First-principles data

With r2SCAN, we obtain for In-doped 4H-SiC (P6₃mc, 1.0×10²¹ cm⁻³, 2.08% of C sites substituted) (neutral dopants periodically arranged on hexagonal sites (4 Si neighbors, symmetry 3m), undoped lattice constants from r2SCAN, SOC omitted) (remark: not checked against measurements; another form is close in energy, and other methods may prefer it) a shift on doping of the lowest level into which the valence band edge splits (majority spin) of -0.185 eV, a spectral weight of the lowest level into which the valence band edge splits (majority spin) of 78 %, a shift on doping of the second-lowest level into which the valence band edge splits (majority spin) of 1.235 eV and a spectral weight of the second-lowest level into which the valence band edge splits (majority spin) of 15 %.
With LAK on r2SCAN geometries, we obtain for 3C-SiC (space group F-43m) doped with 1.8×10²¹ cm⁻³ As occupying 3.7% of the C sites (periodic charge-neutral doping, pristine r2SCAN lattice constants, SOC not included) (remark: not checked against measurements) a shift on doping of the lowest level into which the valence band edge splits of -0.504 eV, a spectral weight of the lowest level into which the valence band edge splits of 17 %, a shift on doping of the second-lowest level into which the valence band edge splits of 0.131 eV and a spectral weight of the second-lowest level into which the valence band edge splits of 81 %.
With LAK on r2SCAN geometries, we obtain for F-43m InP containing 6.1×10²⁰ cm⁻³ of Si_P defects (3.12% of P sites) (periodically arranged neutral impurities, cell dimensions from r2SCAN+rVV10 for the undoped crystal, no spin-orbit interaction) (remark: not checked against measurements) a shift on doping of the lowest level into which the valence band edge splits of -0.486 eV, a spectral weight of the lowest level into which the valence band edge splits of 12 %, a shift on doping of the second-lowest level into which the valence band edge splits of 0.153 eV and a spectral weight of the second-lowest level into which the valence band edge splits of 87 %.
With HSE06 on r2SCAN+rVV10 geometries, we obtain for 2H-phase WS₂ (P63/mmc) with 6.25% substitution of N for S (dopant density 2.3×10²¹ cm⁻³) (bulk layered material, ordered neutral dopants, lattice constants fixed at pristine r2SCAN+rVV10 values, SOC neglected) (remark: not checked against measurements; its carriers are neither clearly free nor bound; the valence band edge is ill-defined) a shift on doping of the lowest level into which the valence band edge splits of -0.549 eV, a spectral weight of the lowest level into which the valence band edge splits of 43 %, a shift on doping of the second-lowest level into which the valence band edge splits of 1.067 eV and a spectral weight of the second-lowest level into which the valence band edge splits of 48 %.
Calculations on Si (Fd-3m) with In on 1.56% of the Si sites (7.7×10²⁰ cm⁻³) (periodic array of neutral dopants, at the undoped r2SCAN lattice, no spin-orbit coupling) with HSE06 on r2SCAN geometries (remark: not checked against measurements) yield a shift on doping of the lowest level into which the valence band edge splits of -0.660 eV, a spectral weight of the lowest level into which the valence band edge splits of 15 %, a shift on doping of the second-lowest level into which the valence band edge splits of 0.224 eV and a spectral weight of the second-lowest level into which the valence band edge splits of 83 %.
Calculations on N-substituted 2H-MoSe₂ (P63/mmc, 1.56% of Se replaced, N_N = 5.0×10²⁰ cm⁻³) (bulk layered material, ordered neutral dopants, lattice constants fixed at pristine r2SCAN+rVV10 values, SOC neglected) with r2SCAN on r2SCAN+rVV10 geometries (remark: not checked against measurements; its carriers are neither clearly free nor bound; the valence band edge is ill-defined) yield a shift on doping of the lowest level into which the valence band edge splits (minority spin) of -0.358 eV, a spectral weight of the lowest level into which the valence band edge splits (minority spin) of 31 %, a shift on doping of the second-lowest level into which the valence band edge splits (minority spin) of 0.231 eV and a spectral weight of the second-lowest level into which the valence band edge splits (minority spin) of 66 %.
Calculations on Al-doped 4H-SiC (P6₃mc, 3.0×10²¹ cm⁻³, 6.25% of Si sites substituted) (neutral dopants periodically arranged on hexagonal sites (4 C neighbors, symmetry 3m), undoped lattice constants from r2SCAN, SOC omitted) with LAK on r2SCAN geometries (remark: not checked against measurements; another form is close in energy, and other methods may prefer it) yield a shift on doping of the lowest level into which the valence band edge splits of -0.368 eV, a spectral weight of the lowest level into which the valence band edge splits of 21 %, a shift on doping of the second-lowest level into which the valence band edge splits of 0.228 eV and a spectral weight of the second-lowest level into which the valence band edge splits of 77 %.
Calculations on Sn-doped 4H-SiC (P6₃mc, 3.0×10²¹ cm⁻³, 6.25% of C sites substituted) (neutral dopants periodically arranged on hexagonal sites (4 Si neighbors, symmetry 3m), undoped lattice constants from r2SCAN, SOC omitted) with r2SCAN (remark: not checked against measurements; another form is close in energy, and other methods may prefer it; the doped cell is a semimetal) yield a shift on doping of the lowest level into which the valence band edge splits of -0.339 eV, a spectral weight of the lowest level into which the valence band edge splits of 69 %, a shift on doping of the second-lowest level into which the valence band edge splits of 2.510 eV, a spectral weight of the second-lowest level into which the valence band edge splits of 7 %, a shift on doping of the third-lowest level into which the valence band edge splits of 3.103 eV and a spectral weight of the third-lowest level into which the valence band edge splits of 8 %.
With HSE06 on r2SCAN+rVV10 geometries, we obtain for 2H-phase WSe₂ (P63/mmc) with 12.5% substitution of Nb for W (dopant density 2.0×10²¹ cm⁻³) (bulk layered material, ordered neutral dopants, lattice constants fixed at pristine r2SCAN+rVV10 values, SOC neglected) (remark: not checked against measurements) a shift on doping of the lowest level into which the valence band edge splits (minority spin) of -0.877 eV, a spectral weight of the lowest level into which the valence band edge splits (minority spin) of 7 %, a shift on doping of the second-lowest level into which the valence band edge splits (minority spin) of 0.350 eV and a spectral weight of the second-lowest level into which the valence band edge splits (minority spin) of 92 %.
With LAK on r2SCAN+rVV10 geometries, we obtain for 2H-phase MoS₂ (P63/mmc) with 12.5% substitution of Ta for Mo (dopant density 2.3×10²¹ cm⁻³) (bulk layered material, ordered neutral dopants, lattice constants fixed at pristine r2SCAN+rVV10 values, SOC neglected) (remark: not checked against measurements) a shift on doping of the lowest level into which the valence band edge splits of -0.823 eV, a spectral weight of the lowest level into which the valence band edge splits of 8 %, a shift on doping of the second-lowest level into which the valence band edge splits of 0.244 eV and a spectral weight of the second-lowest level into which the valence band edge splits of 90 %.
Calculations on germanium-doped 3C-SiC (F-43m) with [Ge_C] = 4.5×10²⁰ cm⁻³ (0.926% of that sublattice) (periodic charge-neutral doping, pristine r2SCAN lattice constants, SOC not included) with TASK on r2SCAN geometries (remark: not checked against measurements; the valence band edge is ill-defined) yield a shift on doping of the lowest level into which the valence band edge splits of -0.117 eV, a spectral weight of the lowest level into which the valence band edge splits of 65 %, a shift on doping of the second-lowest level into which the valence band edge splits of 0.332 eV and a spectral weight of the second-lowest level into which the valence band edge splits of 32 %.
With LAK on r2SCAN geometries, we obtain for GaN in the P63mc structure containing 9.2×10²⁰ cadmium impurities per cubic centimeter on 2.08% of the gallium lattice positions (periodic charge-neutral doping, pristine r2SCAN lattice constants, SOC not included) (remark: not checked against measurements) a shift on doping of the lowest level into which the valence band edge splits (minority spin) of -0.252 eV, a spectral weight of the lowest level into which the valence band edge splits (minority spin) of 25 %, a shift on doping of the second-lowest level into which the valence band edge splits (minority spin) of 0.163 eV and a spectral weight of the second-lowest level into which the valence band edge splits (minority spin) of 72 %.
Calculations on F-43m SiGe containing 7.3×10²⁰ cm⁻³ of In_Ge defects (3.12% of Ge sites) (ordered alloy supercell, periodic charge-neutral doping, pristine r2SCAN lattice constants, SOC not included) with HSE06 on r2SCAN geometries (remark: not checked against measurements) yield a shift on doping of the lowest level into which the valence band edge splits of -0.841 eV, a spectral weight of the lowest level into which the valence band edge splits of 8 %, a shift on doping of the second-lowest level into which the valence band edge splits of 0.178 eV and a spectral weight of the second-lowest level into which the valence band edge splits of 91 %.
With HSE06 on r2SCAN geometries, we obtain for heavily doped InGaZnO₄ (R3m) in which 3.1×10²¹ tin atoms per cm³ replace 25% of the zinc atoms (crystalline, Ga and Zn in distinct layers, ordered neutral dopants, lattice constants fixed at pristine r2SCAN values, SOC neglected) (remark: not checked against measurements; the valence band edge is ill-defined) a shift on doping of the lowest level into which the valence band edge splits of -0.505 eV, a spectral weight of the lowest level into which the valence band edge splits of 32 %, a shift on doping of the second-lowest level into which the valence band edge splits of -0.312 eV and a spectral weight of the second-lowest level into which the valence band edge splits of 46 %.
Calculations on heavily doped InGaZnO₄ (R3m) in which 3.1×10²¹ boron atoms per cm³ replace 25% of the gallium atoms (crystal with Ga and Zn in separate layers, periodic array of neutral dopants, at the undoped r2SCAN lattice, site symmetry 3m, no spin-orbit coupling) with TASK on r2SCAN geometries (remark: not checked against measurements; the valence band edge is ill-defined) yield a shift on doping of the lowest level into which the valence band edge splits of -0.285 eV, a spectral weight of the lowest level into which the valence band edge splits of 20 %, a shift on doping of the second-lowest level into which the valence band edge splits of 0.327 eV and a spectral weight of the second-lowest level into which the valence band edge splits of 45 %.
With LAK on r2SCAN geometries, we obtain for Ge (Fd-3m) with In on 3.12% of the Ge sites (1.4×10²¹ cm⁻³) (periodic array of neutral dopants, at the undoped r2SCAN lattice, no spin-orbit coupling, conduction band edge taken at L) (remark: not checked against measurements) a shift on doping of the lowest level into which the valence band edge splits of -1.041 eV, a spectral weight of the lowest level into which the valence band edge splits of 7 %, a shift on doping of the second-lowest level into which the valence band edge splits of 0.233 eV and a spectral weight of the second-lowest level into which the valence band edge splits of 91 %.
Calculations on heavily indium-doped silicon (Fd-3m, 3.12% of sites substituted, 1.5×10²¹ cm⁻³) (periodic charge-neutral doping, pristine r2SCAN lattice constants, SOC not included) with LAK on r2SCAN geometries (remark: not checked against measurements) yield a shift on doping of the lowest level into which the valence band edge splits of -0.801 eV, a spectral weight of the lowest level into which the valence band edge splits of 17 %, a shift on doping of the second-lowest level into which the valence band edge splits of 0.338 eV and a spectral weight of the second-lowest level into which the valence band edge splits of 80 %.
With HSE06 on r2SCAN geometries, we obtain for In2O3 (Ia-3) with H on 4.17% of the O sites (1.9×10²¹ cm⁻³) (periodic array of neutral dopants, at the undoped r2SCAN lattice, no spin-orbit coupling) (remark: not checked against measurements) a shift on doping of the lowest level into which the valence band edge splits of -0.150 eV, a spectral weight of the lowest level into which the valence band edge splits of 9 %, a shift on doping of the second-lowest level into which the valence band edge splits of -0.087 eV, a spectral weight of the second-lowest level into which the valence band edge splits of 28 %, a shift on doping of the third-lowest level into which the valence band edge splits of -0.008 eV and a spectral weight of the third-lowest level into which the valence band edge splits of 57 %.
With HSE06 on r2SCAN geometries, we obtain for Zn-site-doped ZnO (P63mc, [Lu]/([Lu]+[Zn]) = 6.25%, N_Lu = 2.6×10²¹ cm⁻³) (periodic charge-neutral doping, pristine r2SCAN lattice constants, SOC not included) (remark: not checked against measurements) a shift on doping of the lowest level into which the valence band edge splits of -0.616 eV, a spectral weight of the lowest level into which the valence band edge splits of 8 %, a shift on doping of the second-lowest level into which the valence band edge splits of -0.029 eV and a spectral weight of the second-lowest level into which the valence band edge splits of 77 %.
Calculations on Al-doped 4H-SiC (P6₃mc, 1.3×10²¹ cm⁻³, 2.78% of Si sites substituted) (neutral dopants periodically arranged on hexagonal sites (4 C neighbors, symmetry 3m), undoped lattice constants from r2SCAN, SOC omitted) with r2SCAN (remark: not checked against measurements; another form is close in energy, and other methods may prefer it) yield a shift on doping of the lowest level into which the valence band edge splits of -0.407 eV, a spectral weight of the lowest level into which the valence band edge splits of 10 %, a shift on doping of the second-lowest level into which the valence band edge splits of 0.105 eV and a spectral weight of the second-lowest level into which the valence band edge splits of 89 %.
With r2SCAN, we obtain for heavily thallium-doped SiGe (F-43m, 1.5×10²¹ dopant atoms/cm³ on 6.25% of the germanium sites) (ordered alloy supercell, periodic charge-neutral doping, pristine r2SCAN lattice constants, SOC not included) (remark: not checked against measurements) a shift on doping of the lowest level into which the valence band edge splits of -0.934 eV, a spectral weight of the lowest level into which the valence band edge splits of 12 %, a shift on doping of the second-lowest level into which the valence band edge splits of 0.306 eV and a spectral weight of the second-lowest level into which the valence band edge splits of 85 %.
Calculations on ZnO (P63mc) with Mo on 6.25% of the Zn sites (2.6×10²¹ cm⁻³) (periodic array of neutral dopants, at the undoped r2SCAN lattice, no spin-orbit coupling) with TASK on r2SCAN geometries (remark: not checked against measurements; dopant states pin the Fermi level, so the carrier count is an estimate) yield a shift on doping of the lowest level into which the valence band edge splits (majority spin) of -0.074 eV, a spectral weight of the lowest level into which the valence band edge splits (majority spin) of 74 %, a shift on doping of the second-lowest level into which the valence band edge splits (majority spin) of 3.462 eV and a spectral weight of the second-lowest level into which the valence band edge splits (majority spin) of 8 %.
Calculations on 3C-SiC (F-43m) with Ga on 0.926% of the C sites (4.5×10²⁰ cm⁻³) (periodic array of neutral dopants, at the undoped r2SCAN lattice, no spin-orbit coupling) with TASK on r2SCAN geometries (remark: not checked against measurements) yield a shift on doping of the lowest level into which the valence band edge splits (majority spin) of -0.079 eV, a spectral weight of the lowest level into which the valence band edge splits (majority spin) of 85 %, a shift on doping of the second-lowest level into which the valence band edge splits (majority spin) of 0.860 eV and a spectral weight of the second-lowest level into which the valence band edge splits (majority spin) of 12 %.
With r2SCAN on r2SCAN+rVV10 geometries, we obtain for 2H-phase MoS₂ (P63/mmc) with 6.25% substitution of N for S (dopant density 2.3×10²¹ cm⁻³) (bulk layered material, ordered neutral dopants, lattice constants fixed at pristine r2SCAN+rVV10 values, SOC neglected) (remark: not checked against measurements; its carriers are neither clearly free nor bound; the valence band edge is ill-defined) a shift on doping of the lowest level into which the valence band edge splits of -0.461 eV, a spectral weight of the lowest level into which the valence band edge splits of 47 %, a shift on doping of the second-lowest level into which the valence band edge splits of 0.777 eV and a spectral weight of the second-lowest level into which the valence band edge splits of 45 %.